amorphous In-Ga-Zn oxide (In:Ga:Zn = 2:1:3), In atom (bonded to 5 O at 2.04 to 2.26 Å), defect-free, quenched sample 5
functional: r2SCAN with semicore states
remark: such values missed their lab check, which had only other elements; a learned potential made the glass
¹¹⁵In quadrupolar coupling constant C_Q: 286 MHz

amorphous ternary oxide containing indium and zinc in a mole ratio of 5 to 1, In atom (bonded to 6 O; 3.87 Å from the defect) at interstitial H (charge -1; as H on metal; nearest metals Zn at 1.8 Å, In at 2.0 Å, In at 3.3 Å, In at 3.3 Å and In at 3.4 Å)
functional: r2SCAN meta-GGA
remark: such values missed their lab check, which had only other elements; a learned potential made the glass; usually not the lowest form at this charge
¹¹⁵In quadrupolar coupling constant C_Q: -271 MHz
quadrupole asymmetry parameter η: 0.38

a-In–Ga–Zn–O with cation ratio In:Ga:Zn = 10:1:1, In atom (with a share of the trapped electrons; neighbours O at 2.19, 2.23, 2.27 and 2.29 Å; nearest metal In at 3.10 Å; 3.23 Å from the defect) at interstitial H (charge -1; as a hydroxyl; nearest metals In at 2.7 Å, In at 2.8 Å, Zn at 2.9 Å, In at 3.2 Å and In at 3.3 Å)
functional: LAK on r2SCAN geometries
remark: such values missed their lab check, which had only other elements; a learned potential made the glass; it may ionize in a larger cell; metals trap two of the electrons, and in HSE06 such forms are almost never as stable as charge +1
¹¹⁵In quadrupolar coupling constant C_Q: 271 MHz
quadrupole asymmetry parameter η: 0.69

a-In–Ga–Zn–O with cation ratio In:Ga:Zn = 2:3:1, In atom (bonded to 5 O; 3.17 Å from the defect) at interstitial H (charge +1; as a hydroxyl; nearest metals Ga at 2.5 Å, In at 2.7 Å, In at 2.9 Å, Zn at 3.1 Å and Ga at 3.1 Å)
functional: r2SCAN meta-GGA
remark: such values missed their lab check, which had only other elements; a learned potential made the glass
¹¹⁵In quadrupolar coupling constant C_Q: 185 MHz
quadrupole asymmetry parameter η: 0.32

amorphous ternary oxide containing indium and zinc in a mole ratio of 2 to 1, In atom (with a share of the trapped electrons; neighbours O at 2.18, 2.19, 2.24 and 2.33 Å; nearest metal In at 3.14 Å; 2.86 Å from the defect) at interstitial H (charge -1; as a hydroxyl; nearest metals Zn at 2.3 Å, In at 2.5 Å, In at 2.7 Å, In at 2.8 Å and In at 2.9 Å)
functional: LAK on r2SCAN geometries
remark: such values missed their lab check, which had only other elements; a learned potential made the glass; it may ionize in a larger cell; metals trap two of the electrons, and in HSE06 such forms are almost never as stable as charge +1
¹¹⁵In quadrupolar coupling constant C_Q: 295 MHz
quadrupole asymmetry parameter η: 0.65

amorphous InGaZnO4 (a-InGaZnO4), In atom (neighbours O at 2.02, 2.07, 2.22 and 2.22 Å; H at 1.74 Å; nearest metal Ga at 3.00 Å; 1.74 Å from the defect) at an O vacancy holding one H (charge -1; as H on metal; the missing O was bonded to 3 In; nearest metals In at 1.7 Å, In at 1.8 Å, In at 2.2 Å, Zn at 3.1 Å and In at 3.2 Å)
functional: HSE06 on r2SCAN geometries
remark: such values missed their lab check, which had only other elements; a learned potential made the glass; it may ionize in a larger cell; metals trap two of the electrons, and in HSE06 such forms are almost never as stable as charge +1
¹¹⁵In quadrupolar coupling constant C_Q: -307 MHz
quadrupole asymmetry parameter η: 0.74

amorphous ternary oxide containing indium and gallium in a mole ratio of 2 to 1, In atom (bonded to 5 O; 3.27 Å from the defect) at an O vacancy holding two H (charge 0; as two H on metals; the missing O was bonded to 1 In and 2 Ga; nearest metals Ga at 2.0 Å, Ga at 2.1 Å, In at 2.4 Å, In at 2.9 Å and Ga at 3.6 Å)
functional: LAK on r2SCAN geometries
remark: such values missed their lab check, which had only other elements; a learned potential made the glass
¹¹⁵In quadrupolar coupling constant C_Q: 203 MHz

amorphous In-Ga-Zn oxide (In:Ga:Zn = 3:2:1), In atom (bonded to 6 O; 2.42 Å from the defect) at an O vacancy (charge +2; the missing O was bonded to 3 In; nearest metals In at 2.0 Å, In at 2.3 Å, In at 2.4 Å, Ga at 3.1 Å and Ga at 3.4 Å)
functional: HSE06 on r2SCAN geometries
remark: such values missed their lab check, which had only other elements; a learned potential made the glass
¹¹⁵In quadrupolar coupling constant C_Q: 106 MHz

a-In–Ga–Zn–O with cation ratio In:Ga:Zn = 3:1:1, In atom (bonded to 6 O; 2.88 Å from the defect) at interstitial H (charge -1; as H on metal; nearest metals In at 1.7 Å, Ga at 2.4 Å, Ga at 2.9 Å, In at 2.9 Å and In at 3.2 Å)
functional: LAK on r2SCAN geometries
remark: such values missed their lab check, which had only other elements; a learned potential made the glass; usually not the lowest form at this charge
¹¹⁵In quadrupolar coupling constant C_Q: 275 MHz

amorphous In-Ga oxide (In:Ga = 1:2), In atom (bonded to 5 O at 2.05 to 2.19 Å), defect-free, quenched sample 3
functional: r2SCAN with semicore states
remark: such values missed their lab check, which had only other elements; a learned potential made the glass
¹¹⁵In quadrupolar coupling constant C_Q: 187 MHz

a-In–Ga–Zn–O with cation ratio In:Ga:Zn = 4:1:1, In atom (bonded to 6 O; 3.53 Å from the defect) at interstitial H (charge -1; as a hydroxyl; nearest metals Zn at 2.4 Å, In at 2.6 Å, In at 2.7 Å, In at 3.0 Å and In at 3.3 Å)
functional: HSE06 on r2SCAN geometries
remark: such values missed their lab check, which had only other elements; a learned potential made the glass; metals trap two of the electrons, and in HSE06 such forms are almost never as stable as charge +1; includes a lasting rearrangement of the glass
¹¹⁵In quadrupolar coupling constant C_Q: 188 MHz

a-In–Ga–Zn–O with cation ratio In:Ga:Zn = 3:1:2, In atom (bonded to 6 O; 3.91 Å from the defect) at two interstitial H from a split H2 (charge 0; as one H on metal and a hydroxyl; the metals nearest to either H are Zn at 1.6 Å, Zn at 1.9 Å, Ga at 2.3 Å, Zn at 2.5 Å and In at 2.7 Å)
functional: HSE06 on r2SCAN geometries
remark: such values missed their lab check, which had only other elements; a learned potential made the glass; includes a lasting rearrangement of the glass
¹¹⁵In quadrupolar coupling constant C_Q: 186 MHz

amorphous In2O3 (a-In2O3), In atom (bonded to 5 O; 3.91 Å from the defect) at interstitial H (charge -1; as H on metal; nearest metals In at 1.9 Å, In at 2.7 Å, In at 2.9 Å, In at 3.1 Å and In at 3.2 Å)
functional: LAK on r2SCAN geometries
remark: such values missed their lab check, which had only other elements; a learned potential made the glass; usually not the lowest form at this charge
¹¹⁵In quadrupolar coupling constant C_Q: 263 MHz

amorphous ternary oxide containing indium and gallium in a mole ratio of 1 to 1, In atom (bonded to 4 O; 3.32 Å from the defect) at an O vacancy with one H 2.1 Å away (charge -1; as H on metal; the missing O was bonded to 1 In and 2 Ga; the metals nearest to the vacant site are Ga at 1.4 Å, In at 1.7 Å, Ga at 2.5 Å, Ga at 3.4 Å and Ga at 3.4 Å)
functional: HSE06 on r2SCAN geometries
remark: such values missed their lab check, which had only other elements; a learned potential made the glass; the structure isn't a minimum in HSE06; metals trap two of the electrons, and in HSE06 such forms are almost never as stable as charge +1
¹¹⁵In quadrupolar coupling constant C_Q: -376 MHz

a-In–Ga–Zn–O with cation ratio In:Ga:Zn = 1:4:1, In atom (bonded to 6 O at 2.10 to 2.32 Å), sample 4, generated by quenching, no defect introduced
functional: LAK on r2SCAN geometries
remark: such values missed their lab check, which had only other elements; a learned potential made the glass
¹¹⁵In quadrupolar coupling constant C_Q: 163 MHz

amorphous ternary oxide containing indium and gallium in a mole ratio of 3 to 1, In atom (bonded to 5 O at 2.02 to 2.26 Å), sample 6, generated by quenching, no defect introduced
functional: LAK on r2SCAN geometries
remark: such values missed their lab check, which had only other elements; a learned potential made the glass
¹¹⁵In quadrupolar coupling constant C_Q: -369 MHz

amorphous ternary oxide containing indium and gallium in a mole ratio of 1 to 5, In atom (bonded to 5 O; 3.82 Å from the defect) at interstitial H (charge -1; as H on metal; nearest metals In at 1.8 Å, In at 2.0 Å, Ga at 2.8 Å, Ga at 2.8 Å and In at 3.2 Å)
functional: HSE06 on r2SCAN geometries
remark: such values missed their lab check, which had only other elements; a learned potential made the glass; usually not the lowest form at this charge; includes a lasting rearrangement of the glass
¹¹⁵In quadrupolar coupling constant C_Q: 85 MHz

amorphous ternary oxide containing indium and zinc in a mole ratio of 1 to 3, In atom (bonded to 5 O; to 6 O without the defect; 3.78 Å from the defect) at interstitial H (charge +1; as a hydroxyl; nearest metals Zn at 2.4 Å, Zn at 2.5 Å, In at 2.6 Å, In at 2.9 Å and Zn at 2.9 Å)
functional: r2SCAN meta-GGA
remark: such values missed their lab check, which had only other elements; a learned potential made the glass; includes a lasting rearrangement of the glass
¹¹⁵In quadrupolar coupling constant C_Q: 273 MHz
quadrupole asymmetry parameter η: 0.69

amorphous In-Zn oxide (In:Zn = 1:2), In atom (bonded to 6 O; 3.96 Å from the defect) at an O vacancy (charge +2; the missing O was bonded to 2 In and 2 Zn; nearest metals Zn at 2.2 Å, Zn at 2.7 Å, In at 2.8 Å, In at 3.0 Å and Zn at 3.1 Å)
functional: r2SCAN meta-GGA
remark: such values missed their lab check, which had only other elements; a learned potential made the glass
¹¹⁵In quadrupolar coupling constant C_Q: 149 MHz
quadrupole asymmetry parameter η: 0.56

amorphous In-Ga-Zn oxide (In:Ga:Zn = 2:1:2), In atom (bonded to 5 O; to 4 O without the defect; 3.53 Å from the defect) at an O vacancy holding one H (charge +1; as H on metal; the missing O was bonded to 2 In and 1 Zn; nearest metals In at 2.0 Å, Zn at 2.1 Å, In at 2.1 Å, Zn at 2.9 Å and Ga at 3.6 Å)
functional: LAK on r2SCAN geometries
remark: such values missed their lab check, which had only other elements; a learned potential made the glass
¹¹⁵In quadrupolar coupling constant C_Q: 224 MHz

a-In–Ga–Zn–O with cation ratio In:Ga:Zn = 5:1:3, In atom (bonded to 5 O at 2.08 to 2.22 Å), sample 6, generated by quenching, no defect introduced
functional: r2SCAN with semicore states
remark: such values missed their lab check, which had only other elements; a learned potential made the glass
¹¹⁵In quadrupolar coupling constant C_Q: 121 MHz

a-In–Ga–Zn–O with cation ratio In:Ga:Zn = 1:3:6, In atom (bonded to 5 O at 2.12 to 2.23 Å), sample 6, generated by quenching, no defect introduced
functional: r2SCAN with semicore states
remark: such values missed their lab check, which had only other elements; a learned potential made the glass
¹¹⁵In quadrupolar coupling constant C_Q: 227 MHz

a-In–Ga–Zn–O with cation ratio In:Ga:Zn = 5:1:6, In atom (bonded to 6 O at 2.07 to 2.34 Å), sample 7, generated by quenching, no defect introduced
functional: LAK on r2SCAN geometries
remark: such values missed their lab check, which had only other elements; a learned potential made the glass
¹¹⁵In quadrupolar coupling constant C_Q: 185 MHz